substitutional Ni impurity at a lattice site 3.9 Å beneath the (100) surface of Pd by r2SCAN+rVV10 on rescaled rev-vdW-DF2 geometries (remark: the same calculation in rev-vdW-DF2 missed its lab check on pure metals; magnetic, but relaxed without spin) -> substitutional defect formation energy E_f (μ_Ni from ferromagnetic bulk Ni, μ_Pd from bulk Pd) 0.25 eV
Ga-Zn-O in the amorphous phase (Ga:Zn at. ratio 1:1), O atom (bonded to 2 Ga and 1 Zn; 3.82 Å from the defect) at interstitial H (charge +1; as a hydroxyl; nearest metals Zn at 2.3 Å, Zn at 2.4 Å, Zn at 2.5 Å, Zn at 2.8 Å and Zn at 3.2 Å) by r2SCAN meta-GGA (remark: not checked against measurements; a learned potential made the glass; without the cell's charged background, about 0.2 eV higher per unit of positive charge; with the core hole its sign may differ) -> ΔEB(O 1s, initial state) with respect to the pristine-film O average -0.19 eV, ΔEB(O 1s, initial state) with respect to the same site in the defect-free cell 0.31 eV
(2×2)-O_fcc/Ir(111) at θ_O = 0.25, Si atom (in H4NSi3; bonded to H and N, and to 2 Ir of the surface) of reacted trisilylamine (split into H4NSi3 (on Ir and O) and 5 × H (on Ir)), surface concentration Γ = 0.98 nm⁻² by r2SCAN ΔSCF on r2SCAN+rVV10 geometries (remark: its lab check passed, but had no case like this; other products may be lower) -> Si 2p3/2 binding energy (referenced to the Fermi level, calibrated to one measured line) 100.54 eV
YF3(010), ligand transfer F* + SiCl4 → Cl* + SiFCl3, which hands Cl to a top Y atom (originally bonded to 8 F), 1.66 nm² cell by r2SCAN+rVV10 (remark: not checked against measurements) -> ΔE_ads before reaction (negative if bound) -0.54 eV, energy change of reaction, separated reactants to products after desorption -0.42 eV, E(adsorbed products) − E(separated reactants) -0.99 eV, reaction energy of the product desorption step 0.56 eV
SiO2 on the polar faces of GaN, Ga atom (bonded to 4 N at 1.94 to 1.97 Å; 3.0 Å from the defect's centre; 5.9 Å into the GaN from the interface at the Ga face (0001) of GaN) at interstitial H (charge +1; 4.7 Å into the GaN from the interface at the Ga face (0001) of GaN) in a stack by HSE06 ΔSCF (remark: atoms' shifts narrowly missed their lab check; one small model of the interface) -> Ga 2p XPS chemical shift relative to the average binding energy inside defect-free GaN 0.40 eV
cubic C (carbon) in Fd-3m, substitutional S dopant, q = +1, S = 1/2, n_def = 1 × 10²⁰ cm⁻³, no scattering by free electrons or holes by HSE06 (partly with r2SCAN force constants) + T-matrix and Boltzmann transport (remark: the same calculation in r2SCAN missed its lab check on dopants that give free carriers; leaves out scattering by the defect's spin or reorientation; from a small supercell, whose images affect the defect strongly; the force constants are rough) -> average phonon-defect relaxation rate 1/τ at 4 THz, force-constant change only 0.75 ns⁻¹, average phonon-defect relaxation rate 1/τ at 6 THz, force-constant change only 4.4 ns⁻¹, average phonon-defect relaxation rate 1/τ at 8 THz, force-constant change only 18 ns⁻¹, average phonon-defect relaxation rate 1/τ at 12 THz, force-constant change only 170 ns⁻¹, average phonon-defect relaxation rate 1/τ at 16 THz, force-constant change only 160 ns⁻¹, average phonon-defect relaxation rate 1/τ at 24 THz, force-constant change only 78 ns⁻¹
Si(001) with an overlayer of SiO2 (model 3), Si atom (bonded to 2 O at 1.65 to 1.66 Å and 2 Si at 2.32 to 2.35 Å; 0.7 Å from the defect's centre; 0.9 Å into the Si from the interface) at a regular Si-Si bond with added H (charge -1; 0.5 Å into the Si from the interface) in a stack by PBEsol ΔSCF on HSE06 geometries (remark: atoms' shifts narrowly missed their lab check; one small model of the interface; the passivant doesn't stay bonded at the defect; the named bond stays whole, and another breaks; the frozen core made Si's shifts 12% too large in test molecules) -> binding-energy shift of the Si 2p photoemission line from its mean position in the defect-free Si interior 1.18 eV, initial-state term of the Si 2p XPS chemical shift, measured from the mean peak position within the Si layer of the defect-free model 0.51 eV, final-state shift ΔEFS(Si 2p) from the mean line inside defect-free Si 0.67 eV
low-density a-InGaZnO4 (ρ = 5.53 g/cm³), O atom (bonded to 4 In at 2.07 to 2.32 Å), defect-free, melt-quenched sample 3 by r2SCAN with semicore states (remark: such values missed their lab check; a learned potential made the glass; the sign means little, as η is near 1) -> ¹⁷O quadrupole coupling C_Q (eQV_zz/h) 2.39 MHz
the Σ25 (710)[001] symmetric tilt grain boundary in rock-salt TiN by r2SCAN meta-GGA (remark: not checked against measurements) -> work of separation W_sep to relaxed, clean crystal surfaces 1.40 J m⁻², Griffith work of fracture of the perfect crystal on the boundary planes 3.45 J m⁻²
pair of neutral B and Tl atoms in vacuum, lowest electronic state found, head-on collision, vs. center-of-mass energy by scalar-relativistic r2SCAN (remark: not checked against measurements) -> r_min(E = 300 eV) 0.648 Å, r_min(E = 1000 eV) 0.4346 Å, r_min(E = 3000 eV) 0.2837 Å
Pd3Pb2Se2 in R-3m, r2SCAN structure by r2SCAN meta-GGA -> ⟨vF⟩ 3.77 ×10⁵ m/s
the reaction Al(CH3CH(CH2)CH3)(Me-amd)* → Al(Me-amd)* + CH3CH(CH2)CH3* on Al/Co-terminated CoAl(110), Me-amd: N,N'-dimethylacetamidinate by harmonic transition-state theory on RPBE//rev-vdW-DF2 -> log10(kf/s⁻¹) at 200 °C 12.2, log10(kf/s⁻¹) at 300 °C 12.6, log10(kf/s⁻¹) at 400 °C 12.8, log10 of the reverse rate constant in s⁻¹ at 300 °C, per site at unit coverages 6.4
gas-phase reaction Ir(iPr-amd)(chd) → Ir(iPr-amd) + chd, chd: 1,3-cyclohexadiene, iPr-amd: N,N'-diisopropylacetamidinato by PBE0-D3(BJ) (remark: not checked against measurements) -> bond strength as the dissociation enthalpy at T = 298 K 418.2 kJ mol⁻¹, ΔS(298 K, 1 bar) for the reaction 207 J/(mol K)
gas-phase dissociative electron attachment e⁻ + PH2(NEt2) → PH2⁻ + NEt2 by PBE0-D3(BJ)//ωB97X-D3(BJ) (remark: not checked against measurements) -> 0 K thermochemical threshold energy 1.47 eV
H3PO4-assisted hydrolysis of the Si–O bond in the SiO2 cluster model Si(OH)3-OSiH3 in aqueous solution, 3 extra explicit H2O, [etchant] = 1 M, associative pathway by PBE0-D3(BJ)/SMD//B3LYP-D4 (remark: this method missed its lab check; the change with temperature is unreliable) -> decadic logarithm of the Eyring–Polanyi rate per bond in s⁻¹ at 80 °C with etchant at 1 mol dm⁻³ -0.8, decadic logarithm of the Eyring–Polanyi rate per bond in s⁻¹ at 160 °C with etchant at 1 mol dm⁻³ -0.4
CH2CHCH + O → CHCHCH + OH reaction with all species adsorbed on Ni(111) by optB88-vdW//rev-vdW-DF2 (remark: the same calculation in rev-vdW-DF2 missed its lab check) -> reaction barrier referenced to the separately adsorbed reactants 1.24 eV